First-principles data

| crystal | system | functional | remark | mean bond length in cation layer 7 (counted from the polarization's positive face) [Å] | mean bond length in cation layer 8 (counted from the polarization's positive face) [Å] |
|---|---|---|---|---|---|
| slab model of the orthorhombic Pca21 Hf$_{0.5}$Zr$_{0.5}$O$_2$ (111) surface (free-standing, 8 cation layers) | polarized along c, alternating planes of hafnium and zirconium, F⁻ attached to the positive face and fluorine substituted for oxygen on the negative face, 1 of each per 45 Å² | r2SCAN+rVV10 | not checked against measurements | 2.139 | 2.115 |
| slab model of the orthorhombic Pca21 ZrO$_2$ (101) surface (free-standing, 8 cation layers) | polar c axis, 1×2 supercell, 3 F⁻ adsorbed on the positive surface and as many O replaced by F on the negative surface per 74 Å² cell | r2SCAN+rVV10 | not checked against measurements | 2.143 | 2.049 |
| slab model of the orthorhombic Pca21 HfO$_2$ (101) surface (free-standing, 8 cation layers) | polar axis ∥ c, biaxial strain ε = -3%, 1 × (OH⁻ on the +P face, H⁺ on the −P face) added per 34 Å² surface cell | r2SCAN+rVV10 | not checked against measurements | 2.098 | 2.054 |